compound & case & theory & remark & I–H distance in the transition state, breaking bond [angstrom] & rigid-slab imaginary frequency at the first-order saddle point, given as a positive number [1/cm] & net QTAIM charge on the adsorbate in the transition state [e] & ΔZPE‡ (forward) [eV] \\
\hline
HI* dissociation to H* + I* on Si-terminated tetragonal WSi$_{2}$(112) at a preadsorbed I density of 6.4 nm⁻² & supercell area of 1.24 nm² & rev-vdW-DF2 & the surface itself rearranges & 1.83 & 322 & -0.21 & -0.08 \\
reaction HI* → H* + I* on Mo(110) precovered with 2.3 acac per nm² & 1.75 nm² cell, acac: acetylacetonate & rev-vdW-DF2 & the layer has a lower arrangement that the search missed; the saddle is mainly another motion than the bond's breaking & 1.70 & 522 & -0.05 & -0.02 \\